First-principles data

crystal  system  functional  reaction barrier measured from the adsorbed reactant [eV]
elementary step RhO(acac)* → O* + Rh(acac)* over Rh(111)  acac: acetylacetonate  RPBE//rev-vdW-DF2  0.49